Simulation summary

* monoclinic ordered Ta0.6Nb0.4C (#8): PBEsol C-site bond length averaged over the 6 nearest neighbours 2.256 Å